Calculated properties

1. non-crystalline Ga-Zn oxide of metal composition Ga:Zn = 1:5, Ga atom (bonded to 4 O; 3.96 Å from the defect) at an O vacancy (charge 0; the missing O was bonded to 4 Zn; nearest metals Zn at 1.6 Å, Zn at 1.7 Å, Zn at 1.7 Å, Zn at 1.9 Å and Zn at 3.7 Å): HSE06 on r2SCAN geometries (remark: such values missed their lab check; a learned potential made the glass) C_Q (e²qQ/h) of ⁷¹Ga 24.3 MHz
2. [NbOF<sub>3</sub>(H<sub>2</sub>O)<sub>2</sub>](aq), distorted octahedral, S = 0: B3LYP-D4/C-PCM with no outer waters O–H bond length for the most positively charged H 0.973 Å, zero-point energy 149.4 kJ/mol, ligancy of Nb 6
3. the gas-phase dissociative ionization e⁻ + PCl4 → PCl3⁺ + Cl + 2 e⁻: r2SCAN-D4//ωB97X-D3(BJ) (remark: not checked against measurements) thermochemical onset at 0 K 10.74 eV
4. a-TiO<sub>2</sub> with an OH site density of 4.1 sites/nm², reaction [C6H6N]* + TiCl4 → Cl* + [C6H6N]TiCl3 at a full inhibitor layer of aniline (bound by aniline + OH* → C6H6N* + H2O; 2.7 per nm²), less one molecule per cell,, A = 1.46 nm² per cell: rev-vdW-DF2//r2SCAN+rVV10 (remark: not checked against measurements; from a constrained structure, not a true saddle; one patch of a glass that a learned potential made; the products lie above the transition state) transition-state level, with the zero of energy at the separated reactants -0.56 eV
5. normal-density amorphous SiO<sub>2</sub> generated by bond switching, reaction Si-O + NH3 → Si-NH2 + H-O of one molecule with one Si-O bond, breaking one 1.63 Å bond, chosen for its low saddle-point energy, between an attacked Si with 4 O ligands and a leaving O linking 2 Si at an angle of 133°: r2SCAN+rVV10 (remark: barely checked against measurements; the glass is a bond-switching model; other bonds change too; probably about 0.2 eV too low, to judge by coupled cluster on molecules; includes the molecule's move from another atom, where it may react more easily) E<sub>TS</sub> − E(lowest state of the molecule beside the bond) 1.10 eV
6. S-doped InP (F-43m, 3.1×10²⁰ cm⁻³, 1.56% of P sites substituted), neutral dopant repeated periodically, cell clamped at the dopant-free r2SCAN+rVV10 lattice, SO coupling ignored: TASK on r2SCAN geometries (remark: the same calculation in HSE06 missed its lab check) calculated band gap change of the undoped host at the same electron concentration in a jellium background -0.012 eV
7. gaseous Se(OMe)⁺, triplet, cation of: methoxoselenium: B2GP-PLYP-D3(BJ)//ωB97X-D3(BJ) (remark: the singlet is spin-contaminated, so the true gap is probably about twice this) electronic energy difference (singlet minus triplet) 0.30 eV
8. parallel-plate capacitor of wurtzite-type Al<sub>0.75</sub>Sc<sub>0.25</sub>N(0001) with both Ni(111) plates grounded, 8 cation planes thick, ordered alloy with zigzag chains of the rarer cation, fcc Ni strained to fit the film, abrupt single-domain model, at the interface that the polarization points toward: r2SCAN+rVV10 (remark: not checked against measurements) interface distance d from the film's terminal cations to the electrode's first atomic layer 2.27 Å, first-layer buckling of the electrode 0.47 Å, Q<sub>Bader</sub>/A of the electrode's nearer half -5.05 e/nm², mean magnetic moment in the electrode's first plane 0.62 μB, mean QTAIM charge of the outermost N atoms in the film -2.23 e, greatest out-of-plane protrusion of the film's N atoms past its interfacial cation layer -0.37 Å
9. phosphosilicate glass with one P to eight Si (modelled as Si32P4O74), one NH3 molecule, at one cell's bottleneck, in a ring of 7 Si, 2 P and 9 O atoms, centred 2.32 Å from the nearest atom of the undisturbed glass, closest contact H to O 2.05 Å, at the transition state: r2SCAN+rVV10 (remark: the glass is a bond-switching model) highest harmonic vibrational wavenumber of the guest in the rigid glass 3600 cm-1, harmonic wavenumber ν̃ of the 2nd highest guest mode in a rigid glass matrix 3570 cm-1, 3rd highest guest harmonic frequency in the frozen-host approximation 3460 cm-1, harmonic wavenumber ν̃ of the 4th highest guest mode in a rigid glass matrix 1650 cm-1, harmonic wavenumber ν̃ of the 5th highest guest mode in a rigid glass matrix 1630 cm-1, harmonic wavenumber ν̃ of the 6th highest guest mode in a rigid glass matrix 1140 cm-1
10. Cl_O in amorphous In-Ga-Zn-O (In:Ga:Zn = 4:1:1), on O site, pre-defect bond distances 2.07 Å to Ga and 2.18/2.19/2.20 Å to In: DD-PBE0 (remark: a learned potential made the glass; not checked against measurements; one site in one model) energy of the oxygen vacancy filling reaction with half a molecule of Cl<sub>2</sub> (defect charge +2 unfilled and +1 filled, Fermi level at the conduction band minimum, negative if favoured) -0.67 eV
11. gaseous GaHMeCl, name: chlorohydrido(methyl)gallium: ωB97M-V//ωB97X-D3(BJ) Cl(3p) character of the hole left by vertical ionisation 44 %, C(2p) character of the hole left by vertical ionisation 28 %, H(1s) character of the hole left by vertical ionisation 19 %, Ga(4p) character of the hole left by vertical ionisation 4 %, root-mean-square orbital radius r<sub>rms</sub> of the electron removed by vertical ionization 2.1 Å
12. NiAl (nickel monoaluminide) (space group Pm-3m), P trapped at a vacancy of Al, 8 Ni and 6 Al around the phosphorus atom: DFT (r2SCAN) (remark: not checked against measurements; the lone vacancy reconstructs, with one Ni atom moved from its own site to a site of Al) interstitial P–vacancy binding energy without zero-point correction (positive = attractive) 5.42 eV, interstitial P–vacancy binding energy including zero-point energy (positive = attractive) 5.45 eV
13. CH<sub>2</sub>NH<sub>2</sub>* dissociation to CHNH<sub>2</sub>* + H* on the Al<sub>3</sub>Sc(111) surface exposing both Al and Sc: r2SCAN+rVV10//rev-vdW-DF2 (remark: the same calculation in rev-vdW-DF2 missed its lab check) barrier height from the adsorbed reactant to the transition state 1.17 eV
14. one Cr atom on suspended single-layer 1H-MoS<sub>2</sub> with a vacancy cluster of one Mo plus three nearest-neighbour S atoms, cut from the top face: RPBE on r2SCAN+rVV10 geometries (remark: not checked against measurements; leaving the opening costs more) energy barrier for penetration through the sheet from above, measured from the landing site 0.09 eV, permeation barrier through the sheet from the lower side, relative to the adsorption site where the atom lands 0.06 eV
15. LaCoAl4 (space group Pmma), r2SCAN structure, axes b < c < a: LAK ballistic conductance per unit area across the (111) plane 0.100 ×10¹⁵ S/m²
16. 2L PtSe<sub>2</sub> with antiparallel AbC-AcB stacking order, biaxial strain of +4%, stacking sequence read from the bottom up, capital letters denote anions: r2SCAN+rVV10 (remark: not checked against measurements) vertical distance between the nearest atomic planes of adjacent layers 2.830 Å, electrostatic potential of the top vacuum region relative to the bottom one 82.6 mV, interlayer shear mode frequency in the rigid-layer approximation 17.5 cm-1, ω<sub>LBM</sub> (rigid layers) 28.0 cm-1, ΔV (electrostatic potential averaged over atomic sites, top layer − bottom layer) 71.1 mV, 2D electron density lost by the bottom layer to the top layer -3.25 ×10¹² cm⁻²
17. Σ49 (853)[-111] symmetric tilt grain boundary in bcc W: PBEsol + SOC + Landauer transport (remark: the same calculation in r2SCAN missed its lab check) resistance-area product 1.36 fΩ m², average probability of electron reflection 51.5 %, Landauer conductance per unit area 0.3779 ×10¹⁵ S/m²
18. Ti(OH)<sub>3</sub>-OTi(OH)<sub>3</sub> + 2 HF reaction (aqueous, Ti-O cleavage, TiO<sub>2</sub> cluster model), with 3 extra waters treated explicitly, 1 mol L⁻¹ preassembled etchant, metal first coordinates the incoming group: LC-ωPBE-D3(BJ)/SMD//B3LYP-D4 (remark: this method missed its lab check; the change with temperature is unreliable; the metal has fewer neighbors than in many solids, so may react far more easily than its film; the metal may hold too few waters; ωB97M-V's barriers on metals are below measured ones; forms with a further bridge, which can be much lower, were left out) common logarithm of the transition-state theory (TST) rate per bond per second with 1 molar pre-associated etchant at 80 °C 7.1
19. a-InGaZnO<sub>4</sub> cooled at a rate of 270 × 10¹² K/s, O atom (bonded to 1 In, 1 Ga and 1 Zn; 3.12 Å from the defect) at interstitial H (charge -1; as a hydroxyl; nearest metals Zn at 2.4 Å, Zn at 2.5 Å, Ga at 2.5 Å, Zn at 2.9 Å and Zn at 3.1 Å): HSE06 on r2SCAN geometries (remark: such values missed their lab check; a learned potential made the glass; metals trap two of the electrons, and in HSE06 such forms are almost never as stable as charge +1; the sign means little, as η is near 1) ¹⁷O quadrupole coupling constant (C_Q) -5.30 MHz
20. single Co adatom on the Cu(111) surface alloy with 25 at.% Si in the outermost layer: transition-state theory on RPBE with r2SCAN+rVV10's prefactor (remark: not checked against measurements; the added element's arrangement is assumed; the prefactor is assumed, and may be tenfold off) single-path rate of place exchange between adatom and surface atom at 25 °C 1.2 s⁻¹, single-path rate of place exchange between adatom and surface atom at 100 °C 380 s⁻¹, single-path rate of place exchange between adatom and surface atom at 250 °C 260000 s⁻¹, single-path rate of place exchange between adatom and surface atom at 400 °C 9.7e+06 s⁻¹
21. gaseous Zn(NEt2)2, name: bis(diethylamido)zinc: ωB97X-D3(BJ) q<sub>Hirshfeld</sub>(Zn) 0.49 e, Hirshfeld charge on each diethylamido ligand -0.25 e
22. electron-attachment-induced cleavage of vapor-phase WFCl<sub>5</sub> into neutral WCl<sub>5</sub> and the atomic fluorine anion: B2GP-PLYP-D3(BJ)//ωB97X-D3(BJ) (remark: not checked against measurements) thermochemical onset at 0 K 0.51 eV
23. the Σ9 (771)/(-5-57)[1-10] asymmetric tilt grain boundary in diamond-cubic Si: hybrid DFT (HSE06) (remark: from thin grains and few k-points, so it can be tenths of an eV off; the two grains' band edges are offset, which narrows the gap; a lower structure may exist; may depend on the cell's size) calculated E<sub>gap</sub> 1.24 eV, highest occupied level relative to the bulk valence band maximum -0.09 eV, lowest unoccupied level with respect to the bulk conduction band bottom 0.06 eV
24. the reaction Ti(NH3)F3* → Ti(NH3)F2* + F* on N/Ti-terminated TiN(100): RPBE//rev-vdW-DF2 (remark: this method puts whole depositions too far uphill) ΔE of reaction with adsorbates at infinite separation 0.45 eV
25. hydrogen interstitial (H_i) in amorphous In-Zn oxide with In:Zn = 1:5, model 4 (150 atoms/cell): HISS (remark: a learned potential made the glass; not checked against measurements) (+1/-1) CTL below the CBM (minimum-energy site for each charge, hydridic H only at -1) -0.59 eV, E<sub>c</sub> − E(+1/-1), lowest-energy site for each charge state -0.59 eV
26. reaction of [HfF<sub>2</sub>(OH)<sub>2</sub>(H<sub>2</sub>O)<sub>2</sub>] with HF in water to give [HfF<sub>3</sub>(OH)(H<sub>2</sub>O)<sub>2</sub>] and H<sub>2</sub>O: ωB97M-V/SMD//B3LYP-D4 with no outer waters (remark: not checked against measurements, and ωB97M-V/SMD's mean absolute error on binding constants is 8.1 log units) common logarithm of the reaction equilibrium constant at 25 °C 10.0, Δ<sub>r</sub>G° at 25 °C -57.4 kJ/mol
27. non-crystalline In–Ga–Zn oxide with [In]:[Ga]:[Zn] = 1:1:4, Ga atom (with a share of the trapped electrons; neighbours O at 1.89, 1.97 and 2.01 Å; nearest metal Zn at 2.45 Å; 1.55 Å from the defect) at an O vacancy (charge 0; the missing O was bonded to 1 Ga and 3 Zn; nearest metals Zn at 1.5 Å, Ga at 1.6 Å, Zn at 2.2 Å, Zn at 2.6 Å and Zn at 2.8 Å): DFT (r2SCAN) (remark: not checked against measurements; a learned potential made the glass; includes a lasting rearrangement of the glass; with the core hole its sign may differ) Ga 1s XPS binding energy shift (initial-state approximation) referenced to the mean of all Ga sites in the defect-free film 0.27 eV, defect-induced initial-state shift in the Ga 1s binding energy of the same atom -0.01 eV
28. non-crystalline In-Zn oxide of metal composition In:Zn = 1:3, O atom (bonded to 3 In and 1 Zn at 1.98 to 2.19 Å), non-defective cell, melt-quench realization 2: r2SCAN with semicore states (remark: such values missed their lab check; a learned potential made the glass) ¹⁷O quadrupole coupling constant (C_Q) -1.40 MHz
29. Cu interstitial in a-As<sub>2</sub>Se<sub>3</sub>, net charge +1, mean of the cells: DFT (r2SCAN) (remark: a learned potential made the glass) Bader charge of Cu at the transition state of migration 0.43 e, net spin moment at the transition state of migration 0 μ_B, NN distance of Cu (migration transition state, TS) 2.31 Å, strain energy of the amorphous host at the migration saddle point 0.33 eV
30. 180° polarization domain wall on (21-30) in wurtzite-structure GaN, kinked IDB*, kink spacing 2½ cells, migrating by kink motion, -3% biaxial strain perpendicular to the polar axis: DFT (PBEsol) (remark: not checked against measurements) domain wall energy 433 mJ/m², activation energy per unit area for moving the entire domain wall one step 259.9 mJ/m², ΔP across the domain wall 293.4 μC/cm²
31. SiH3N(C(CH3)(NCH3))(CH3) adsorbed on Ni/Si-terminated NiSi(010) (axes b < a < c): detailed balance with unit sticking on optB88-vdW//rev-vdW-DF2 (remark: the same calculation in rev-vdW-DF2 missed its lab check on binding energies) log10 of the thermal desorption rate constant k<sub>des</sub> in s⁻¹ at 200 °C -0.1, log10 of the thermal desorption rate constant k<sub>des</sub> in s⁻¹ at 300 °C 3.5, log10 of the thermal desorption rate constant k<sub>des</sub> in s⁻¹ at 400 °C 6.0
32. Mo(N) Σ3 (111)/[1-10] symmetric tilt grain boundary, bcc Mo host with N at the boundary, solute coverage of one atom per 0.69 nm²: DFT (PBEsol) (remark: the same calculation in r2SCAN missed its lab check) min E<sub>seg</sub> vs. interstitial solute in bulk Mo (E<sub>seg</sub> < 0: segregation favored) -2.42 eV